First-principles data

1. Nb<sub>2</sub>TaC<sub>3</sub> in P-6m2, No. 187: SevenNet-l3i5 (machine-learned potential) formation energy -0.15 eV/atom
2. Ta<sub>2</sub>MgC in R3m, No. 160: MACE-MPA-0 (machine-learned potential) formation energy -0.30 eV/atom